[r2SCAN] amorphous InGaZnO4 (cooled at 270 K/ps), O atom (bonded to 1 Ga and 2 Zn; 2.77 Å from the defect) at an O vacancy (charge +2; the missing O was bonded to 1 In, 1 Ga and 1 Zn; nearest metals Zn at 2.0 Å, In at 2.3 Å, Ga at 2.5 Å, Zn at 3.1 Å and In at 3.3 Å) (remark: such values missed their lab check; a learned potential made the glass): ¹⁷O QCC (C_Q) = 4.66 MHz, electric field gradient asymmetry parameter = 0.63